First-principles data

We ran r2SCAN on the (111) surface of β-MgAgSb in P4/nmm and found that its specific surface energy is 0.46 J/m2.
When the (120) surface of MgIr4B4 in P42/n is calculated with r2SCAN, the specific surface energy is 1.70 J/m2.
We ran r2SCAN+rVV10 on the (10-17) surface of TlBiSe2 in R-3m and found that its specific surface energy is 0.39 J/m2.
When the (10-12) surface of Al2 Nb1 Ti3 in No. 164 is calculated with r2SCAN, the specific surface energy is 2.11 J/m2.
When the (010) surface of C2H4O2SeS in No. 7 is calculated with r2SCAN+rVV10, the specific surface energy is 0.18 J/m2.
We ran r2SCAN on the (110) surface of Mg2 Pt1 in No. 140 and found that its specific surface energy is 1.12 J/m2.
We ran r2SCAN on the (20-21) surface of 211 MAX phase Zr2AlC and found that its specific surface energy is 1.83 J/m2.
When the (10-2) surface of Cs2UF7 in P21/c is calculated with r2SCAN+rVV10, the specific surface energy is 0.19 J/m2.
We ran r2SCAN+U on the (0001) surface of Mg3 Mo1 O6 in No. 146 and found that its specific surface energy is 0.98 J/m2.
We ran r2SCAN on the (301) surface of O9 Ti3 Y2 in No. 62 and found that its specific surface energy is 1.30 J/m2.
We ran r2SCAN on the (20-1) surface of Sc5 Se5 Te1 in No. 12 and found that its specific surface energy is 0.48 J/m2.
When the (101) surface of AgCu2AsS4 in I-42m is calculated with r2SCAN, the specific surface energy is 0.37 J/m2.
We ran r2SCAN+rVV10 on the (20-1) surface of Hg4SiSe6 in Cc (remark: perhaps lowered by a distortion) and found that its specific surface energy is 0.40 J/m2.
We ran r2SCAN on the (0001) surface of Ga3 Lu5 in No. 193 and found that its specific surface energy is 1.22 J/m2.
When the (311) surface of RbAu2Bi4 in P42/mnm is calculated with r2SCAN+rVV10, the specific surface energy is 0.50 J/m2.
When the (201) surface of Bi1 Br4 Li1 in No. 12 is calculated with r2SCAN+D4, the specific surface energy is 0.16 J/m2.
We ran RPBE on the (112) surface of Cd1 Co1 In2 in No. 136 (without spin polarization) and found that its specific surface energy is 0.73 J/m2.
We ran r2SCAN on the (110) surface of In1 Ir1 Zn1 in No. 47 and found that its specific surface energy is 1.38 J/m2.
We ran r2SCAN on the (023) surface of Ba1 Ga2 Se4 in No. 66 (remark: may be polar) and found that its specific surface energy is 0.41 J/m2.
When the (010) surface of ZrPt in Cmcm is calculated with r2SCAN, the specific surface energy is 1.73 J/m2.
We ran r2SCAN on the (211) surface of As1 Te1 in No. 225 and found that its specific surface energy is 0.27 J/m2.
When the (20-25) surface of Hf2Mn3Ni in R-3m is calculated with r2SCAN, the specific surface energy is 2.30 J/m2.
When the (001) surface of Al4 U1 in No. 74 is calculated with r2SCAN, the specific surface energy is 1.39 J/m2.
We ran r2SCAN on the (111) surface of C1 Ce1 Co2 Ge1 in No. 63 and found that its specific surface energy is 1.74 J/m2.